crystal  space group  case  lab value  functional  result
Sc4Ge2Sb  I-42d, #122  Ga replacing Sb, 1 out of 4  -  r²SCAN  lattice constant a 8.415 Å; lattice constant c 8.305 Å; mean distance from the doped site to its 8 nearest neighbours 2.881 Å; change in volume per atom -1.022 %
cadmium germanium arsenide  Cm, #8  -  CdGeAs2 (chalcopyrite, I-42d): density = 5.6 g/cm³ (pycnometric)  GGA-PBEsol  lattice constant a 7.227 Å; lattice constant b 4.180 Å; lattice constant c 7.196 Å; density 5.429 g/cm³; mean distance to the nearest neighbour 2.473 Å; mean distance from As to its 4 nearest neighbours 2.553 Å
chalcopyrite cadmium tin arsenide  -  Y replacing Cd, 1 out of 8  -  r²SCAN  lattice constant a 6.199 Å; lattice constant c 12.08 Å; mean distance from the doped site to its 4 nearest neighbours 2.784 Å; change in volume per atom 2.142 %
IrCoZn  I4mm  Cu substituting for Co, 1 in 9  -  GGA-PBEsol  lattice constant a 2.664 Å; lattice constant c 10.64 Å; mean distance from the doped site to its 12 nearest neighbours 2.600 Å; change in volume per atom 0.254 %